r2SCAN+rVV10 gives TlLaTe₂ (R3̄m, No. 166) a density of 6.65 g/cm3, a decomposition energy (negative if stable) of -2 meV per atom and a cohesive energy of the solid of 4.22 eV/atom.
r2SCAN+rVV10 gives Ba3OTe2 (Pnma) a density of 5.18 g/cm3, a decomposition energy (negative if stable) of 42 meV per atom and a cohesive energy of the solid of 4.76 eV/atom.
r2SCAN predicts that Sc₄MgCu₄Zn (P4/m, No. 83) has a density of 5.09 g/cm3, a decomposition energy (negative if stable) of 24 meV per atom, a cohesive energy of the solid of 3.74 eV/atom and a density of states at the Fermi level of 0.55 per eV per atom.
r2SCAN+rVV10 gives Mn₃In₂Cl₈ (P6₃/mmc, No. 194) a density of 3.25 g/cm3, a decomposition energy (negative if stable) of 44 meV per atom and a cohesive energy of the solid of 3.44 eV/atom.
r2SCAN gives Cu₂CdSn₃S₈ (R3̄m, No. 166) (NM calculation) a density of 4.61 g/cm3 and a cohesive energy of the solid of 3.52 eV/atom.
r2SCAN predicts that SrLa₂W₂ReN₉ (P1̄, No. 2) has a density of 6.52 g/cm3 and a decomposition energy (negative if stable) of 47 meV per atom.
r2SCAN gives Ru2TaO6 (P42/mnm) a density of 8.03 g/cm3, a decomposition energy (negative if stable) of 41 meV per atom, a cohesive energy of the solid of 6.01 eV/atom and a density of states at the Fermi level of 0.18 per eV per atom.
r2SCAN predicts that Na3V4B10F2 (R-3m) has a density of 4.06 g/cm3, a decomposition energy (negative if stable) of 32 meV per atom, a cohesive energy of the solid of 5.60 eV/atom and a density of states at the Fermi level of 0.24 per eV per atom.